Calculated properties

Crystal	Symmetry	Case	Theory	Remark	Result
delafossite PtCoO2	-	-	rSCAN	-	average DOS within approximately ±0.2 eV of the Fermi level 0.128 states/eV per atom
CaMnAlIn2	P4/mmm	lattice parameters set to BaMnAlIn2 values	rMS-RPBEl	doubtful	average DOS within approximately ±0.2 eV of the Fermi level 0.405 states/eV per atom; highest spin magnetic moment among all atomic sites 2.351 μB
ReVS2Se2	P-6m2	-	r2SCAN+rVV10	-	average DOS within approximately ±0.2 eV of the Fermi level 0.610 states/eV per atom; spin polarization P close to the Fermi level 2.63 %; highest spin magnetic moment among all atomic sites 0.788 μB
Pd4CuIn	F-43m	lattice parameters set to Ni4CuIn values	LDA (VWN)	-	average DOS within approximately ±0.2 eV of the Fermi level 0.401 states/eV per atom
AgNi2Sn4	R-3m	-	DFT-PBEsol	doubtful	average DOS within approximately ±0.2 eV of the Fermi level 0.346 states/eV per atom
TiNbN2	P4/mmm	(001) biaxial strain, ε∥ = +1.6%, ε⊥ = 0	DFT-PBEsol	-	average DOS within approximately ±0.2 eV of the Fermi level 0.472 states/eV per atom; average vF 7.805 10⁵ m/s; average in-plane stress (tensile positive) 11.76 GPa
TaNbCo4Mo2	P-4m2	-	LAK	-	average DOS within approximately ±0.2 eV of the Fermi level 1.294 states/eV per atom
Sr2FeCuP2	P-6m2	-	DFT-r2SCAN	not the ground state	average DOS within approximately ±0.2 eV of the Fermi level 0.567 states/eV per atom; spin polarization P close to the Fermi level -60.76 %; Hill-averaged shear modulus GH 42.88 GPa; VRH Young's modulus 105.9 GPa; stiffness matrix element C11 145.6 GPa; stiffness matrix element C12 44.35 GPa